{"formula": "rhombohedral Sn₃GeSi₆", "sg": "R3m, no. 160", "case": "In(Sn) (site 2 of 3), 1 out of 12", "xc": "DFT-LDA", "remark": "doubtful", "net spin magnetic moment per cell [μB]": 0.473, "highest spin moment of any atom [μB]": 0.059}
{"formula": "rhombohedral manganese(II) oxide", "sg": "R3̄m, no. 166", "case": "Ag(Mn), -3.6% biaxial strain in the (0001) plane, 1/14 doping", "xc": "r2SCAN meta-GGA", "net spin magnetic moment per cell [μB]": 4, "highest spin moment of any atom [μB]": 4.435}
{"formula": "RuRhCoAl", "sg": "P3m1", "case": "neutral Al-on-Rh antisite, 36-atom cell", "xc": "DFT (PBEsol)", "remark": "doubtful", "net spin magnetic moment per cell [μB]": 17.4}
{"formula": "6H-perovskite Ba₃CaRu₂O₉", "case": "neutral Ca(Ba) (site 1 of 2), 30-atom host supercell", "xc": "r²SCAN+D3(BJ)-ATM", "remark": "not the ground state; doubtful: a missing or small moment may come from starting with too little spin, or none", "net spin magnetic moment per cell [μB]": 8, "highest spin moment of any atom [μB]": 1.110}
{"formula": "orthorhombic GeCu₂O₄", "sg": "Fddd, no. 70", "case": "Ta(Ge), 1 out of 4", "xc": "LAK", "remark": "not the ground state", "net spin magnetic moment per cell [μB]": 7, "highest spin moment of any atom [μB]": 0.626}
{"formula": "thortveitite-type scandium pyrogermanate", "case": "Cu(Ge), 25% Cu substitution", "xc": "DFT-LDA", "net spin magnetic moment per cell [μB]": 3, "highest spin moment of any atom [μB]": 0.905}
{"formula": "LiO2", "sg": "P21/c", "case": "F substituting for O (4-fold site), 1 in 32", "xc": "r2SCAN meta-GGA", "remark": "doubtful: the moment doesn't fit the electron count, so bands are partly filled on this k-mesh", "net spin magnetic moment per cell [μB]": 1.218, "highest spin moment of any atom [μB]": 0.409}
{"formula": "tetragonal copper indium telluride", "sg": "I4̄2d, no. 122", "case": "Mn(Cu), 1 out of 10", "xc": "r²SCAN+rVV10", "remark": "doubtful: the moment doesn't fit the electron count, so bands are partly filled on this k-mesh", "net spin magnetic moment per cell [μB]": 4.813, "highest spin moment of any atom [μB]": 4.437}